Simulation summary

orthorhombic KCNS, (010) surface, 6.6 Å film by r2SCAN+rVV10 -> valence band maximum below the vacuum level 6.38 eV
cassiterite (SnO2), (110) surface, 6.7 Å film by DFT (PBEsol) -> valence band maximum below the vacuum level 7.79 eV [lab value: SnO2 (P42/mnm): ionisation energy 8.6 eV]
AlN, (001) film, about 10 Å thick, with In for the outermost Al by r2SCAN+rVV10 -> valence band maximum below the vacuum level 1.99 eV
orthorhombic Mg4ZnO5 (space group #71), (010) surface, 4.2 Å film by DFT (PBEsol) -> valence band maximum below the vacuum level 5.05 eV
rhombohedral GaAlP2 (space group #160), (11-20) surface, 7.7 Å film by HSE06@PBE -> valence band maximum below the vacuum level 6.03 eV
monoclinic HfO2, (010) surface, 10.3 Å film by vdW-DF-cx -> valence band maximum below the vacuum level 3.78 eV
SnPbS2, slab model of the (110) surface, about 12 Å thick ({100} on the underlying cubic axes), with Mg for the outermost Pb by DFT (LDA) -> valence band maximum below the vacuum level 4.53 eV
rock-salt MgSe, (001) surface, 8.2 Å film by PW91 -> valence band maximum below the vacuum level 5.35 eV
Ge4H, sheet, with Br for the outermost H by DFT (PBEsol) -> valence band maximum below the vacuum level 5.36 eV
InGaSe2 (space group R3m), sheet, 2 layers by optB88-vdW (remark: doubtful) -> valence band maximum below the vacuum level 5.87 eV
trigonal Al3PAs2 (space group #156), (11-20) surface, 4.0 Å film by DFT (r2SCAN) -> valence band maximum below the vacuum level 6.07 eV
K2NaCl3 (space group I4/mmm), (110) surface, 12.4 Å film by DFT (LDA) -> valence band maximum below the vacuum level 6.46 eV
rhombohedral GeSb2Se2Te2 (space group #160), two-dimensional crystal, 1 layer by rev-vdW-DF2 (remark: doubtful) -> valence band maximum below the vacuum level 5.26 eV
hexagonal GeO2, (0001) surface, 7.6 Å film by DFT (PBEsol) -> valence band maximum below the vacuum level 8.23 eV
orthorhombic InI (space group #63), (001) surface, 7.0 Å film by DFT (LDA) -> valence band maximum below the vacuum level 5.52 eV
β-Si3N4 (space group P63/m), (0001) surface, 7.3 Å film by DFT (LDA) -> valence band maximum below the vacuum level 6.04 eV
GeSe, two-dimensional crystal by SCAN -> valence band maximum below the vacuum level 4.32 eV
tetragonal ZrTiO4 (space group #88), (001) surface, 10.4 Å film by DFT (LDA) -> valence band maximum below the vacuum level 7.44 eV
trigonal Li3LaCSe (space group #156), (11-20) surface, 10.1 Å film by DFT (PBE) -> valence band maximum below the vacuum level 2.91 eV
SnSe2, Se_Sn× center in a sheet, 36-atom cell by hybrid DFT (HSE06) -> valence band maximum below the vacuum level 6.59 eV
wurtzite GaAs, (11-20) surface, 4.0 Å film by PW91 -> valence band maximum below the vacuum level 5.55 eV [lab value: GaAs (F-43m): ionisation energy 5.4 eV]
monoclinic WMoTe4 (space group #12), two-dimensional crystal, 1 layer by RPBE -> valence band maximum below the vacuum level 4.66 eV
rhombohedral InGaO3 (space group #148), (0001) surface, 19.1 Å film by DFT (PBEsol) -> valence band maximum below the vacuum level 6.20 eV
PbS, slab model of the (110) surface, about 8 Å thick, with Ge for the outermost Pb by rev-vdW-DF2 -> valence band maximum below the vacuum level 5.51 eV